- Ag7PdAl [Imm2]: EAM (force field) polycrystalline shear wave velocity 1.842 km s⁻¹, Θ_D (elastic) 241.7 K
- Cd3ZnSe3Te [Cm]: PBEsol polycrystalline shear wave velocity 1.701 km s⁻¹, Θ_D (elastic) 187.6 K
- PtPdGe2 [Pmn21]: PBEsol polycrystalline shear wave velocity 2.281 km s⁻¹, Θ_D (elastic) 302.1 K
- Mo2Co5Rh [Amm2]: MACE-MPA-0 (machine-learned potential) polycrystalline shear wave velocity 3.514 km s⁻¹, Θ_D (elastic) 507.3 K
- CuAg3Zn2Zr2Se8 [C2]: PET-OMat-S (machine-learned potential) polycrystalline shear wave velocity 1.490 km s⁻¹, Θ_D (elastic) 169.1 K
- Ge2Si2C [Imm2]: PBEsol polycrystalline shear wave velocity 3.906 km s⁻¹, Θ_D (elastic) 503.4 K
- La2Cu5PdNi4 [Cmmm]: MACE-MPA-0 (machine-learned potential) polycrystalline shear wave velocity 2.325 km s⁻¹, Θ_D (elastic) 310.0 K
- Cs3KAg2SbAs [Pm]: MACE-MPA-0 (machine-learned potential) polycrystalline shear wave velocity 1.111 km s⁻¹, Θ_D (elastic) 109.5 K
- Hf2Bi3Sb3 [Cm]: r²SCAN polycrystalline shear wave velocity 1.815 km s⁻¹, Θ_D (elastic) 202.2 K
- Ag12Sn2BiSb [I4/mmm]: PET-OMAD-S (machine-learned potential) polycrystalline shear wave velocity 1.550 km s⁻¹, Θ_D (elastic) 196.4 K
- Ba3SrCu4O8 [Cm]: MACE-MPA-0 (machine-learned potential) polycrystalline shear wave velocity 2.551 km s⁻¹, Θ_D (elastic) 333.8 K
- Hf7ZrSi2C4 [Cm]: PET-MAD-S 1.6 (machine-learned potential) polycrystalline shear wave velocity 3.186 km s⁻¹, Θ_D (elastic) 422.3 K
- MgCd2ZnTe2S2 [Cmm2]: PET-OMAD-S (machine-learned potential) polycrystalline shear wave velocity 1.869 km s⁻¹, Θ_D (elastic) 208.0 K
- CrNi3Mo4B4 [Aem2]: PET-OMat-S (machine-learned potential) polycrystalline shear wave velocity 3.602 km s⁻¹, Θ_D (elastic) 545.2 K
- PdRhRu12 [P2/m]: MACE-MPA-0 (machine-learned potential) polycrystalline shear wave velocity 3.945 km s⁻¹, Θ_D (elastic) 539.1 K
- Be3HgTe2S2 [Cmm2]: HSE06 polycrystalline shear wave velocity 2.514 km s⁻¹, Θ_D (elastic) 302.7 K
- Sc2Co4MgZn [Amm2]: MACE-MPA-0 (machine-learned potential) polycrystalline shear wave velocity 2.864 km s⁻¹, Θ_D (elastic) 396.2 K
- InAl3As3Sb [P3m1]: PBEsol polycrystalline shear wave velocity 2.677 km s⁻¹, Θ_D (elastic) 301.3 K
- Y4Hf2As3P3 [Cm]: PET-OMat-S (machine-learned potential) polycrystalline shear wave velocity 3.052 km s⁻¹, Θ_D (elastic) 360.4 K
- TaMo5W3 [Imm2]: SevenNet-0 (machine-learned potential) polycrystalline shear wave velocity 1.428 km s⁻¹, Θ_D (elastic) 191.2 K
- TiSb2P2 [Amm2]: r²SCAN polycrystalline shear wave velocity 2.317 km s⁻¹, Θ_D (elastic) 277.9 K
- GaAl3Sb2As2 [Amm2]: HSE06 polycrystalline shear wave velocity 2.968 km s⁻¹, Θ_D (elastic) 331.2 K
- Ba8Mg2InSn [I4/mmm]: PET-MAD-S 1.6 (machine-learned potential) polycrystalline shear wave velocity 1.413 km s⁻¹, Θ_D (elastic) 127.8 K
- Nb3Mo2CrC4N2 [C2/m]: PET-OMat-S (machine-learned potential) (remark: not the ground state) polycrystalline shear wave velocity 4.383 km s⁻¹, Θ_D (elastic) 656.3 K